First-principles data

r²SCAN+rVV10 run on SiOCH model surface of methylated a-SiO2 (2.8 Si-CH3/nm², 1.4 OH/nm²), reaction O-H* + CoCp2 → O-Co(C5H5)* + CpH (CoCp2 = bis(cyclopentadienyl)cobalt) at a full inhibitor layer of acetic acid (bound by AcOH + OH* → C2H3O2* + H2O; 0.7 per nm²), A = 1.45 nm² per cell (remark: not checked against measurements; from a constrained structure, not a true saddle; one patch of a glass that a learned potential made; the slab may have a lower form; the true top may be higher) finished: transition-state level, with the zero of energy at the separated reactants = 1.07 eV, activation barrier relative to the adsorbed state = 1.66 eV, inhibitor-induced shift in transition-state energy (inhibited minus uninhibited surface, each at its best site) = 0.56 eV
rev-vdW-DF2//r²SCAN+rVV10 run on bare W(110) slab, reaction HfCpCl3 → Hf(C5H5)Cl2* + Cl* (HfCpCl3 = trichloro(cyclopentadienyl)hafnium) at a full inhibitor layer of acetic acid (bound by AcOH → C2H3O2* + ½ H2; 7.4 per nm²), less one molecule per cell,, A = 1.48 nm² per cell (remark: not checked against measurements; its electronic state is in doubt; the inhibitors move aside, over an unknown barrier) finished: transition-state level, with the zero of energy at the separated reactants = 2.22 eV, activation barrier relative to the adsorbed state = 2.57 eV
PBE0-D3(BJ) on r²SCAN+rVV10 geometries run on Si28B24N54C8H10 model of amorphous SiBCN with 8 at.% hydrogen, reaction Si-C + H2O → Si-OH + H-C of one molecule with one Si-C bond, single typical site: bond length 1.9 Å, Si under attack with 2 N and 2 C neighbors, departing C with 2 B and 2 Si neighbors and angles to the bond of 95°, 115° and 130° (remark: barely checked against measurements; the glass is a bond-switching model; other bonds change too; this glass's gap and easiest reactions may be those of defects; probably about 0.2 eV too low, to judge by coupled cluster on molecules; the attacked bond doesn't fully break) finished: barrier height ΔE‡ relative to the infinitely separated molecule and glass = 2.27 eV, barrier to reaction from the molecule's energetically most favourable state beside the bond = 2.55 eV
r²SCAN+rVV10 run on bare Co(0001) slab, reaction MoO2Cl2 → MoOCl2* + O* at a full inhibitor layer of (dimethylamino)trimethylsilane (bound by SiMe3(NMe2) → SiC5H14N* + ½ H2; 2.0 per nm²), A = 1.47 nm² per cell (remark: not checked against measurements; its electronic state is in doubt) finished: transition-state level, with the zero of energy at the separated reactants = -1.85 eV, activation barrier relative to the adsorbed state = 0.93 eV, inhibitor-induced shift in transition-state energy (inhibited minus uninhibited surface, each at its best site) = 0.15 eV
r²SCAN+rVV10 run on amorphous Si3N4 with 4.3 NH2 and 4.3 NH per nm², reaction Mo(CO)6 → MoC6O6(NH2)* (in which the surface's Si-N bond parts, with what it took from the surface in brackets) at a full inhibitor layer of CF3COOH (bound by CF3COOH + NH2* → C2O2F3* + NH3; 3.4 per nm²), less one molecule per cell,, 1.16 nm² cell (remark: not checked against measurements; its edge-sharing tetrahedra may be unusually reactive; one patch of a glass that a learned potential made; the slab has a lower form) finished: transition-state level, with the zero of energy at the separated reactants = 1.42 eV, activation barrier relative to the adsorbed state = 2.11 eV, inhibitor-induced shift in transition-state energy (inhibited minus uninhibited surface, each at its best site) = 0.42 eV, ΔE_rxn (separated reactants → adsorbed products) = -0.37 eV
optB88-vdW//r²SCAN+rVV10 run on amorphous Al2O3 with 7.2 OH/nm², reaction O-H* + MoO2Cl2 → O-MoO2Cl* + HCl at a full inhibitor layer of trichloro(propyl)silane (bound by Si(nPr)Cl3 + H* → SiC3H7Cl2* + HCl; 2.7 per nm²), A = 1.11 nm² per cell (remark: not checked against measurements; from a constrained structure, not a true saddle; one patch of a glass that a learned potential made; the slab has a lower form) finished: transition-state level, with the zero of energy at the separated reactants = 0.26 eV, activation barrier relative to the adsorbed state = 1.13 eV
HSE06-D3(BJ)//r²SCAN+rVV10 run on hydroxylated monoclinic ZrO2(-111) with 4.5 bridging OH nm⁻², reaction Zr(NMe2)4 → Zr(NMe2)3* + NMe2* (Zr(NMe2)4 = tetrakis(dimethylamido)zirconium) at a full inhibitor layer of (dimethylamino)trimethylsilane (bound by SiMe3(NMe2) + H* → SiC3H9* + C2H7N; 3.0 per nm²), less one molecule per cell,, A = 1.33 nm² per cell (remark: not checked against measurements; from a constrained structure, not a true saddle; other bonds change too) finished: transition-state level, with the zero of energy at the separated reactants = -0.52 eV, activation barrier relative to the adsorbed state = 0.82 eV, inhibitor-induced shift in transition-state energy (inhibited minus uninhibited surface, each at its best site) = 1.43 eV
r²SCAN+rVV10 run on amorphous Ta2O5 with 4.7 OH/nm², reaction O-H* + HfCl4 → O-HfCl3* + HCl at a full inhibitor layer of trimethoxy(propyl)silane (bound by Si(nPr)(OMe)3 + H* → SiC5H13O2* + CH4O; 1.6 per nm²), less one molecule per cell,, A = 1.27 nm² per cell (remark: not checked against measurements; one patch of a glass that a learned potential made; the slab has a lower form) finished: transition-state level, with the zero of energy at the separated reactants = -1.23 eV, activation barrier relative to the adsorbed state = 0.62 eV, inhibitor-induced shift in transition-state energy (inhibited minus uninhibited surface, each at its best site) = 0.15 eV, ΔE, separated reactants → separated products = -1.57 eV
optB88-vdW//r²SCAN+rVV10 run on bare Ru(0001) slab, reaction MoCl5 → MoCl4* + Cl* at a full inhibitor layer of butanal (bound by butanal → C4H7O* + ½ H2; 3.8 per nm²), A = 1.57 nm² per cell (remark: not checked against measurements; a higher saddle may lie on the way; from a constrained structure, not a true saddle; the inhibitors move aside, over an unknown barrier; the top may be a constrained point on the way into the layer) finished: transition-state level, with the zero of energy at the separated reactants = -1.25 eV, inhibitor-induced shift in transition-state energy (inhibited minus uninhibited surface, each at its best site) = 3.71 eV
rev-vdW-DF2//r²SCAN+rVV10 run on amorphous HfO2 with 6.7 OH/nm², reaction O-H* + HfCp2Me2 → O-Hf(C5H5)Me2* + CpH (HfCp2Me2 = bis(cyclopentadienyl)dimethylhafnium) at a full inhibitor layer of aniline (bound by aniline + OH* → C6H6N* + H2O; 4.2 per nm²), A = 1.19 nm² per cell (remark: not checked against measurements; from a constrained structure, not a true saddle; one patch of a glass that a learned potential made) finished: transition-state level, with the zero of energy at the separated reactants = 5.52 eV, activation barrier relative to the adsorbed state = 6.09 eV, inhibitor-induced shift in transition-state energy (inhibited minus uninhibited surface, each at its best site) = 5.29 eV
rev-vdW-DF2//r²SCAN+rVV10 run on bare Mo(110) slab, reaction Mo(PhEt)2 → C16H19Mo* + H* (by C-H scission; Mo(PhEt)2 = bis(ethylbenzene)molybdenum) at a full inhibitor layer of butanethiol (bound by BuSH → C4H9S* + ½ H2; 5.9 per nm²), less one molecule per cell,, A = 1.54 nm² per cell (remark: not checked against measurements; a structure isn't fully relaxed; an unconfirmed saddle) finished: transition-state level, with the zero of energy at the separated reactants = 1.44 eV, inhibitor-induced shift in transition-state energy (inhibited minus uninhibited surface, each at its best site) = 4.52 eV
r²SCAN+rVV10 run on clean TiN(100) surface, reaction [C5H7O2]* + Mo(NMe2)4 → NMe2* + [C5H7O2]Mo(NMe2)3* (Mo(NMe2)4 = tetrakis(dimethylamido)molybdenum) at a full inhibitor layer of acetylacetone (enol) (bound by Hacac → C5H7O2* + ½ H2; 3.4 per nm²), A = 1.78 nm² per cell (remark: not checked against measurements; a structure isn't fully relaxed; from a constrained structure, not a true saddle; its electronic state is in doubt) finished: transition-state level, with the zero of energy at the separated reactants = 3.46 eV, activation barrier relative to the adsorbed state = 4.02 eV
r²SCAN+rVV10 run on Si(111) with a full layer of H, one on each top Si atom, etch step (*Si)SiCl3 + Cl(g) → *Si• + SiCl4(g) (Cl• breaking the last Si-Si back bond; once the site has reacted with 2 HCl), surface area of 1.15 nm² per cell (remark: this method missed its lab check on barriers; a barrierless path may exist; its electronic state is in doubt; semilocal DFT tends to lower or remove radicals' barriers; the path was followed in a higher electronic state; without the halogen atom's spin-orbit coupling) finished: relative energy of the transition state, with the separated reactants as zero = -0.03 eV
rev-vdW-DF2//r²SCAN+rVV10 run on stepped 4H-SiC(0001) surface with bilayer steps, H-terminated except at the reaction site, reaction SiH2(g) + CH3* → CH2(SiH3)* (insertion in a surface bond) at a surface C atom at a step's edge, H bonded to a neighbouring C, A = 2.62 nm² per cell (remark: not checked against measurements; a structure isn't fully relaxed) finished: ΔE‡ measured from the infinitely separated reactants = 0.31 eV
rev-vdW-DF2//r²SCAN+rVV10 run on disordered RuO2 layer on Ru(0001), with 3.8 OH per nm² (a model of ruthenium's native oxide), reaction O-H* + HfCl4 → O-HfCl3* + HCl at a full inhibitor layer of acetylacetone (enol) (bound by Hacac + OH* → C5H7O2* + H2O; 2.5 per nm²), less one molecule per cell,, A = 1.57 nm² per cell (remark: not checked against measurements; an unconfirmed saddle; its electronic state is in doubt; one patch of a glass that a learned potential made) finished: transition-state level, with the zero of energy at the separated reactants = -1.53 eV, activation barrier relative to the adsorbed state = 0.14 eV, inhibitor-induced shift in transition-state energy (inhibited minus uninhibited surface, each at its best site) = -0.87 eV
r²SCAN+rVV10 run on Si2N2O with an amorphous structure, reaction Si-O + NH3 → Si-NH2 + H-O of one molecule with one Si-O bond, site selected as typical, Si–O distance 1.61 Å, first shell of 1 O and 3 N for the attacked Si and 2 Si for the leaving O, Si–O–Si = 163° (remark: barely checked against measurements; a learned potential made the glass; probably about 0.2 eV too low, to judge by coupled cluster on molecules; the highest of 2 saddles; a higher saddle may lie on the way) finished: barrier height ΔE‡ relative to the infinitely separated molecule and glass = 2.93 eV
rev-vdW-DF2 on r²SCAN+rVV10 geometries run on organosilicate glass (SiCOH) with CH3/Si = 1/3 (Si30C10O55H30 model), reaction Si-CH3 + HCl → Si-Cl + CH4 of one molecule with one Si-CH3 bond, averaged over 3 representative bonds (remark: barely checked against measurements; the glass is a bond-switching model; probably about 0.2 eV too low, to judge by coupled cluster on molecules) finished: barrier height ΔE‡ relative to the infinitely separated molecule and glass = 1.74 eV, barrier to reaction from the molecule's energetically most favourable state beside the bond = 1.95 eV
r²SCAN on r²SCAN+rVV10 geometries run on Si44N62H26 supercell representing amorphous SiN:H with 20 at% H, reaction Si-N + H2O → Si-OH + H-N of one molecule with one Si-N bond, at one 1.79 Å bond picked for a low transition state and for a low product, with the attacked Si bonded to 1 H and 3 N, and the leaving N to 1 H and 2 Si at angles of 109° and 136° to the bond (remark: barely checked against measurements; the glass is a bond-switching model; probably about 0.2 eV too low, to judge by coupled cluster on molecules; includes a lasting rearrangement of the glass) finished: barrier height ΔE‡ relative to the infinitely separated molecule and glass = 0.14 eV
r²SCAN+rVV10 run on bare Cu(111) slab, reaction Ta(NMe2)5 → Ta(NMe2)4* + NMe2* (Ta(NMe2)5 = pentakis(dimethylamido)tantalum) at a full inhibitor layer of butanethiol (bound by BuSH → C4H9S* + ½ H2; 6.1 per nm²), less one molecule per cell,, A = 1.48 nm² per cell (remark: not checked against measurements; a surface atom is drawn up, over an unknown barrier; an unconfirmed saddle) finished: transition-state level, with the zero of energy at the separated reactants = 2.65 eV, activation barrier relative to the adsorbed state = 3.25 eV, inhibitor-induced shift in transition-state energy (inhibited minus uninhibited surface, each at its best site) = 2.74 eV
rev-vdW-DF2//r²SCAN+rVV10 run on amorphous TiO2 with 4.1 OH/nm², reaction [C5H7O2]* + Ru(tmm)(CO)3 → [C5H7O2]Ru(tmm)(CO)2* + CO (Ru(tmm)(CO)3 = tricarbonyl(trimethylenemethane)ruthenium) at a full inhibitor layer of acetylacetone (enol) (bound by Hacac + OH* → C5H7O2* + H2O; 2.0 per nm²), A = 1.46 nm² per cell (remark: not checked against measurements; one patch of a glass that a learned potential made) finished: transition-state level, with the zero of energy at the separated reactants = 1.17 eV, activation barrier relative to the adsorbed state = 1.86 eV, ΔE_rxn (separated reactants → adsorbed products) = 1.04 eV, ΔE, separated reactants → separated products = 1.17 eV
rev-vdW-DF2//r²SCAN+rVV10 run on Cu2O(100) slab with 5.6 bridge-bonded OH per nm² (native Cu oxide model), reaction O-H* + Hf(NMe2)4 → O-Hf(NMe2)3* + HNMe2 (Hf(NMe2)4 = tetrakis(dimethylamido)hafnium) at a full inhibitor layer of 3-hexyne (bound by hexyne + H* → C6H11*; 2.8 per nm²), less one molecule per cell,, A = 1.43 nm² per cell (remark: not checked against measurements) finished: transition-state level, with the zero of energy at the separated reactants = -0.02 eV, activation barrier relative to the adsorbed state = 0.69 eV, ΔE_rxn (separated reactants → adsorbed products) = -0.79 eV, ΔE, separated reactants → separated products = -0.59 eV
r²SCAN+rVV10 run on Si52N56H16 model of Si-rich a-SiN:H with 13% hydrogen content, reaction Si-N + HF → Si-F + H-N of one molecule with one Si-N bond, one Si–N bond (1.75 Å) chosen for a low-lying TS, with 3 N and 1 Si around the attacked Si and 3 Si around the leaving N, whose other bonds lie at 113° and 116° to it (remark: barely checked against measurements; the glass is a bond-switching model; probably about 0.2 eV too low, to judge by coupled cluster on molecules; the attacked bond doesn't fully break) finished: barrier height ΔE‡ relative to the infinitely separated molecule and glass = -0.37 eV, barrier to reaction from the molecule's energetically most favourable state beside the bond = 0.43 eV
r²SCAN on r²SCAN+rVV10 geometries run on hydrogenated amorphous SiC with 42 atomic percent hydrogen (simulated as Si40C44H60), reaction Si-CH3 + NH3 → Si-NH2 + CH4 of one molecule with one Si-CH3 bond, at one 1.87 Å bond picked for a low transition state, with the attacked Si bonded to 1 H and 3 C, and the leaving C to 3 H and 1 Si at angles of 107°, 112° and 114° to the bond (remark: barely checked against measurements; the glass is a bond-switching model; probably about 0.2 eV too low, to judge by coupled cluster on molecules) finished: barrier height ΔE‡ relative to the infinitely separated molecule and glass = 2.04 eV, barrier to reaction from the molecule's energetically most favourable state beside the bond = 1.86 eV
rev-vdW-DF2 on r²SCAN+rVV10 geometries run on borophosphosilicate glass with three B and two P to 14 Si (modelled as Si28B6P4O75), reaction Si-O + H2 → Si-H + H-O of one molecule with one Si-O bond, at one 1.61 Å bond picked as typical, with the attacked Si bonded to 4 O, and the leaving O to 2 Si at an angle of 137° to the bond (remark: barely checked against measurements; the glass is a bond-switching model; probably about 0.2 eV too low, to judge by coupled cluster on molecules) finished: barrier height ΔE‡ relative to the infinitely separated molecule and glass = 2.67 eV, barrier to reaction from the molecule's energetically most favourable state beside the bond = 2.63 eV
PBE0-D3(BJ) on r²SCAN+rVV10 geometries run on hydrogenated amorphous silicon carbonitride (SiCN:H) with 39% H (modelled as Si36N22C28H54), reaction Si-C + CH3OH → Si-OCH3 + H-C of one molecule with one Si-C bond, mean over 3 typical bonds (remark: barely checked against measurements; the glass is a bond-switching model; probably about 0.2 eV too low, to judge by coupled cluster on molecules; many such bonds gave no path) finished: barrier height ΔE‡ relative to the infinitely separated molecule and glass = 2.58 eV, barrier to reaction from the molecule's energetically most favourable state beside the bond = 3.12 eV